When pyrite-type SiN<sub>2</sub> (uniaxially strained by -2% along [111]) is calculated with DFT-PBEsol, the lowest ω<sub>opt</sub>(Γ) (< 0 if imaginary) is 405.0 cm-1, the average high-frequency dielectric constant is 5.540, the direction-averaged n(0) is 2.354 and the optical birefringence (extraordinary minus ordinary) is -0.028.

We ran DFT-PBEsol on ZnMgSi<sub>2</sub>As<sub>4</sub> [I-4] (remark: doubtful) and found that its average high-frequency dielectric constant is 11.75 and its direction-averaged n(0) is 3.427.